crystal	system	method	remark	result
a polycrystalline CsCl-type NiAl interconnect line with a 1 nm nonconducting liner	trench twice as deep as wide, 295 K, diffuse walls, grain length a third of the conductor's width	PBEsol + a Boltzmann-Landauer line model	not checked against measurements; some of the line model's inputs missed their lab checks; the grain boundaries' resistance may not be converged; the grain boundaries' resistance may depend on the cell	R/L (w_trench = 12 nm) 1420 Ω/μm
polycrystalline hcp Ru interconnect line with a 2 nm nonconducting liner	depth-to-width ratio 2, at 295 K, specularity p = 0, grain length equal to conductor width	PBEsol + a Boltzmann-Landauer line model	not checked against measurements; some of the line model's inputs missed their lab checks; the grain boundaries' resistance may not be converged	R/L (w_trench = 10 nm) 2160 Ω/μm; R/L (w_trench = 15 nm) 505 Ω/μm; R/L (w_trench = 20 nm) 207 Ω/μm; R/L (w_trench = 50 nm) 18.3 Ω/μm
polycrystalline θ-CuAl2 interconnect line with no liner	depth-to-width ratio 2, at 295 K, specularity p = 0, grain length equal to conductor width	r²SCAN + a Boltzmann-Landauer line model	not checked against measurements; some of the line model's inputs missed their lab checks; the grain boundaries' resistance may not be converged	R/L (w_trench = 8 nm) 1880 Ω/μm; R/L (w_trench = 10 nm) 1020 Ω/μm; R/L (w_trench = 15 nm) 340 Ω/μm; R/L (w_trench = 20 nm) 160 Ω/μm; R/L (w_trench = 50 nm) 16.6 Ω/μm
fcc polycrystalline Au interconnect with a 1 nm dielectric liner	trench twice as deep as wide, 295 K, diffuse walls, grain length a third of the conductor's width	PBEsol + a Boltzmann-Landauer line model	not checked against measurements; some of the line model's inputs missed their lab checks; the grain boundaries' resistance may not be converged; the grain boundaries' resistance may depend on the cell	R/L (w_trench = 12 nm) 690 Ω/μm
polycrystalline IrAl (CsCl prototype) BEOL interconnect line with a 2 nm non-conducting liner	depth-to-width ratio 2, at 295 K, specularity p = 0, grain length equal to conductor width	PBEsol + SOC + a Boltzmann-Landauer line model	not checked against measurements; some of the line model's inputs missed their lab checks; the functionals differ widely on the bulk resistivity; the grain boundaries' resistance may not be converged	R/L (w_trench = 10 nm) 16200 Ω/μm; R/L (w_trench = 15 nm) 3220 Ω/μm; R/L (w_trench = 20 nm) 1160 Ω/μm; R/L (w_trench = 50 nm) 62.5 Ω/μm
polycrystalline NiSi (MnP prototype) BEOL interconnect line with a 1 nm non-conducting liner	depth-to-width ratio 2, at 295 K, specularity p = 0, grain length equal to conductor width	PBEsol + a Boltzmann-Landauer line model	not checked against measurements; some of the line model's inputs missed their lab checks; the grain boundaries' resistance may not be converged; the grain boundaries' resistance may depend on the cell	R/L (w_trench = 8 nm) 6390 Ω/μm; R/L (w_trench = 10 nm) 2990 Ω/μm; R/L (w_trench = 15 nm) 831 Ω/μm; R/L (w_trench = 20 nm) 356 Ω/μm; R/L (w_trench = 50 nm) 30.9 Ω/μm; R/L (w_trench = 12 nm) 1660 Ω/μm
polycrystalline L12 Al3Sc interconnect line with a 1 nm nonconducting liner	trench twice as deep as wide, 295 K, diffuse walls, grain length three times the conductor's width	PBEsol + a Boltzmann-Landauer line model	not checked against measurements; some of the line model's inputs missed their lab checks; the grain boundaries' resistance may depend on the cell	R/L (w_trench = 12 nm) 924 Ω/μm
polycrystalline fluorite CoSi2 interconnect line with a 2 nm nonconducting liner	depth-to-width ratio 2, at 295 K, specularity p = 0, grain length equal to conductor width	LAK + a Boltzmann-Landauer line model	not checked against measurements; some of the line model's inputs missed their lab checks; the grain boundaries' resistance may not be converged; a grain boundary is taken without spin, though a magnetic state lies lower; the grain boundaries' resistance may depend on the cell	R/L (w_trench = 10 nm) 5690 Ω/μm; R/L (w_trench = 15 nm) 1240 Ω/μm; R/L (w_trench = 20 nm) 485 Ω/μm; R/L (w_trench = 50 nm) 37.4 Ω/μm
a polycrystalline C11b WSi2 interconnect line with a 0.5 nm nonconducting liner	trench twice as deep as wide, 295 K, diffuse walls, grains as long as the conductor is wide	PBEsol + a Boltzmann-Landauer line model	not checked against measurements; some of the line model's inputs missed their lab checks; the grain boundaries' resistance may depend on the cell; the grain boundaries' resistance may not be converged; another form of a grain boundary would change it	R/L (w_trench = 8 nm) 27900 Ω/μm; R/L (w_trench = 10 nm) 13600 Ω/μm; R/L (w_trench = 15 nm) 3820 Ω/μm; R/L (w_trench = 20 nm) 1590 Ω/μm; R/L (w_trench = 50 nm) 109 Ω/μm
polycrystalline RhAl (CsCl prototype) BEOL interconnect line with a 1 nm non-conducting liner	trench twice as deep as wide, 295 K, diffuse walls, no grain boundaries	PBEsol + a Boltzmann-Landauer line model	not checked against measurements; some of the line model's inputs missed their lab checks	R/L (w_trench = 12 nm) 750 Ω/μm
polycrystalline fluorite NiSi2 interconnect line with a 1 nm nonconducting liner	trench twice as deep as wide, 295 K, diffuse walls, grain length three times the conductor's width	LAK + a Boltzmann-Landauer line model	not checked against measurements; some of the line model's inputs missed their lab checks; the grain boundaries' resistance may not be converged	R/L (w_trench = 12 nm) 1680 Ω/μm
a polycrystalline bcc W interconnect line with no liner	trench twice as deep as wide, 295 K, diffuse walls, grains as long as the conductor is wide	r²SCAN + a Boltzmann-Landauer line model	not checked against measurements; some of the line model's inputs missed their lab checks	R/L (w_trench = 8 nm) 2510 Ω/μm; R/L (w_trench = 10 nm) 1330 Ω/μm; R/L (w_trench = 15 nm) 430 Ω/μm; R/L (w_trench = 20 nm) 197 Ω/μm; R/L (w_trench = 50 nm) 18.3 Ω/μm
fcc polycrystalline Al interconnect with a 1 nm dielectric liner	trench twice as deep as wide, 295 K, diffuse walls, no grain boundaries	PBEsol + a Boltzmann-Landauer line model	not checked against measurements; some of the line model's inputs missed their lab checks	R/L (w_trench = 12 nm) 252 Ω/μm
a polycrystalline fcc Ir interconnect line with a 1 nm nonconducting liner	trench twice as deep as wide, 295 K, diffuse walls, no grain boundaries	PBEsol + a Boltzmann-Landauer line model	not checked against measurements; some of the line model's inputs missed their lab checks	R/L (w_trench = 12 nm) 293 Ω/μm
fcc polycrystalline Rh interconnect with a 0.5 nm dielectric liner	depth-to-width ratio 2, at 295 K, specularity p = 0, grain length equal to conductor width	PBEsol + a Boltzmann-Landauer line model	not checked against measurements; some of the line model's inputs missed their lab checks	R/L (w_trench = 8 nm) 1230 Ω/μm; R/L (w_trench = 10 nm) 644 Ω/μm; R/L (w_trench = 15 nm) 211 Ω/μm; R/L (w_trench = 20 nm) 99.6 Ω/μm; R/L (w_trench = 50 nm) 11.0 Ω/μm
polycrystalline bcc Mo interconnect line with a 0.5 nm nonconducting liner	depth-to-width ratio 2, at 295 K, specularity p = 0, grain length equal to conductor width	LAK + a Boltzmann-Landauer line model	not checked against measurements; some of the line model's inputs missed their lab checks; the grain boundaries' resistance may not be converged	R/L (w_trench = 8 nm) 2540 Ω/μm; R/L (w_trench = 10 nm) 1300 Ω/μm; R/L (w_trench = 15 nm) 411 Ω/μm; R/L (w_trench = 20 nm) 189 Ω/μm; R/L (w_trench = 50 nm) 19.1 Ω/μm
polycrystalline C54 TiSi2 interconnect line with a 1 nm nonconducting liner	trench twice as deep as wide, 295 K, diffuse walls, no grain boundaries	PBEsol + a Boltzmann-Landauer line model	not checked against measurements; some of the line model's inputs missed their lab checks	R/L (w_trench = 12 nm) 842 Ω/μm
a polycrystalline C11b MoSi2 interconnect line with no liner	trench twice as deep as wide, 295 K, diffuse walls, grains as long as the conductor is wide	PBEsol + a Boltzmann-Landauer line model	not checked against measurements; some of the line model's inputs missed their lab checks; the grain boundaries' resistance may depend on the cell; the grain boundaries' resistance may not be converged	R/L (w_trench = 8 nm) 29300 Ω/μm; R/L (w_trench = 10 nm) 15200 Ω/μm; R/L (w_trench = 15 nm) 4610 Ω/μm; R/L (w_trench = 20 nm) 1990 Ω/μm; R/L (w_trench = 50 nm) 145 Ω/μm
polycrystalline RuAl (CsCl prototype) BEOL interconnect line with a 0.5 nm non-conducting liner	depth-to-width ratio 2, at 295 K, specularity p = 0, grain length equal to conductor width	r²SCAN + a Boltzmann-Landauer line model	not checked against measurements; some of the line model's inputs missed their lab checks; the grain boundaries' resistance may not be converged; a grain boundary is taken without spin, though a magnetic state lies lower; another form of a grain boundary would change it	R/L (w_trench = 8 nm) 3110 Ω/μm; R/L (w_trench = 10 nm) 1580 Ω/μm; R/L (w_trench = 15 nm) 489 Ω/μm; R/L (w_trench = 20 nm) 221 Ω/μm; R/L (w_trench = 50 nm) 21.5 Ω/μm